Calculated properties

Formula, Space group, System, Method, Remark, Result, measured
La2Sn2O7 (lanthanum stannate), "Fd-3m, #227", "point defect Ba_La, on 1 of 8 sublattice sites", DFT-r2SCAN, "doubtful: the moment doesn't fit the electron count, so bands are partly filled on this k-mesh", net spin moment of the cell 0.742 μB; largest spin moment on one atom 0.068 μB, -
AlPdRhZn, "P4mm, #99", -, DFT (LDA), -, density of states within about 0.2 eV of the Fermi level 0.322 states/eV per atom; mean Fermi velocity 5.743 10⁵ m/s, -
ordered In0.5Al1.5BP3, "P1, #1", "point defect V_B^{0} (site 2 of 2), relative to the pure elements, supercell of 24 atoms", PET-OMat-S (machine-learned potential), -, defect formation energy 0.66 eV, -
CsO2Tl, "C2/m, #12", -, DFT-PBEsol, -, shear modulus (Hill average) 25.91 GPa; Young's modulus (Hill average) 70.08 GPa; elastic constant C11 120.9 GPa; elastic constant C12 79.45 GPa; elastic constant C13 44.34 GPa; elastic constant C33 135.5 GPa, -
Ga3Sr2(001) surface, "Cmcm, #63", d_slab = 4.3 Å, DFT (LDA), doubtful: it includes the strain energy of another functional's geometry, surface energy 0.89 J/m², -
NbOBr2 (niobium oxydibromide), -, "point defect Sb_Nb in a sheet, on 1 of 8 sublattice sites", DFT (LDA), -, electron affinity 5.09 eV, -
CaN4Sc2Si, "Cmcm, #63", "point defect V_Ca^{0}, 48-atom simulation cell", DFT-HSE06, -, calculated widest gap near the Fermi level 2.222 eV; calculated gap between filled and empty levels 0.000 eV, -
CoFe3Ta2, -, "thin film exposing the (10-10) face, around 12 Å in thickness, indices relative to the ordered structure's axes", vdW-DF2, -, net moment 0.52 μB per atom, -
La2O6ScY(010) surface, "P2_1/c, #14", d_slab = 11.8 Å, DFT-PBEsol, -, calculated smallest direct gap 3.509 eV, -
AlCo2Ni(100) surface, "I-4m2, #119", d_slab = 9.1 Å, mBEEF, -, density of states within about 0.2 eV of the Fermi level 0.640 states/eV per atom; spin polarisation near the Fermi level -42.24 %; largest spin moment on one atom 1.824 μB, -
Bi2Sb2STe5, P2/m, "sheet, 2 layers", HSE06+D3, -, mean electron mass 0.10 electron masses, -
ordered PbSnSe0.5Te1.5, "C2/m, #12", -, DFT-PBEsol, -, shear modulus (Hill average) 27.89 GPa; Young's modulus (Hill average) 69.89 GPa; Poisson's ratio (Hill average) 0.253; longitudinal speed of sound in a polycrystal 3.360 km/s; transverse speed of sound in a polycrystal 1.932 km/s; elastic Debye temperature 203.5 K, -
MgY4Ga3, P4/mmm, "Zn substituting for Mg, 1 in 4", DFT (LDA), -, density of states within about 0.4 eV of the Fermi level 0.584 states/eV per atom, -
NiCu, Pnma, "(100) surface, 7.0 Å film", DFT-r2SCAN, -, net moment 0.32 μB per atom, -
Hf3OZn(110) surface, "Cmcm, #63", d_slab = 6.4 Å, vdW-DF3-opt1, doubtful: it includes the strain energy of another functional's geometry, surface energy 2.12 J/m², -
stannite Cu2HgSnTe4, -, "point defect Ti_Sn, on 1 of 4 sublattice sites", DFT-r2SCAN, -, lattice constant a 6.240 Å; lattice constant c 12.30 Å; mean distance from the doped site to its 4 nearest neighbours 2.650 Å; change in volume per atom -1.182 %, -
IrMo(110) surface, "P4/mmm, #123", d_slab = 5.8 Å, DFT-HSE06, doubtful: it includes the strain energy of another functional's geometry, surface energy 3.68 J/m², -
CHf2Mo4N5, "C2, #5", "point defect V_Mo^{0} (site 2 of 2), relative to the pure elements, supercell of 36 atoms", DFT-PBEsol, -, defect formation energy 1.73 eV, -
Ga3La2Pt4Si, "P-4m2, #115", "point defect Pt_Ga^{0} (5-fold site), 30-atom simulation cell", DFT-r2SCAN, -, mean outward shift of the defect site's first shell of neighbours 0.089 Å; largest shift of a host atom 0.333 Å, -
Al2As5Ga4P, "C222, #21", -, DFT-PBEsol, -, calculated band gap 1.05 eV, -
MnSbTi(11-20) surface, "P6_3/mmc, #194", d_slab = 9.0 Å, DFT-PBEsol, doubtful, surface energy 1.06 J/m², -
AsN3O2Si4, "P1, #1", -, SevenNet-0 (machine-learned potential), -, energy of formation -1.15 eV per atom, -
Rb4AuICl2, P2/m, "Te substituting for Cl (site 2 of 2), 1 in 8", DFT-PBEsol, -, calculated widest gap near the Fermi level 2.541 eV; calculated gap between filled and empty levels 0.159 eV, -
Ag5Al, "P4/mmm, #123", "point defect Ag_Al^{0}, 24-atom host supercell, Ag-rich regime", DFT-PBEsol, -, defect formation energy -0.07 eV, -
Al11Ti4Zn, "P4mm, #99", "point defect Cd_Al (site 4 of 7), Cd doping level: 9.09%", DFT-r2SCAN, -, lattice constant a 3.899 Å; lattice constant c 16.65 Å; mean distance from the doped site to its 12 nearest neighbours 2.849 Å; change in volume per atom 2.150 %, -
CaCdMg2SeTe3, "Immm, #71", -, DFT-HSE06, -, volume 27.0 Å³ per atom, -
AlCY(110) surface, "Cmcm, #63", d_slab = 16.2 Å, vdW-DF-cx, doubtful: it includes the strain energy of another functional's geometry, surface energy 2.34 J/m², -
PtSr3, "P312, #149", "point defect La_Sr, on 1 of 18 sublattice sites", r2SCAN+SOC, -, density of states within about 0.4 eV of the Fermi level 0.664 states/eV per atom, -
cassiterite (tin(IV) oxide), -, "point defect Cu_Sn, on 1 of 8 sublattice sites", r2SCAN+rVV10, "doubtful: the moment doesn't fit the electron count, so bands are partly filled on this k-mesh", calculated widest gap near the Fermi level 1.127 eV; calculated gap between filled and empty levels 0.000 eV, "undoped SnO2 (rutile, P42/mnm): band gap 3.7 eV (0 K)"
NiPt7, "Fm-3m, #225", "point defect Co_Ni, on 1 of 4 sublattice sites", r2SCAN+rVV10, doubtful, net spin moment of the cell 11.54 μB, -
AuPt2Sr6(11-20) surface, "P-31m, #162", d_slab = 11.1 Å, r2SCAN+SOC, doubtful, density of states within about 0.2 eV of the Fermi level 0.517 states/eV per atom, -
HfO6SiZn2, "R3, #146", -, DFT-PBEsol, -, volume 9.9 Å³ per atom, -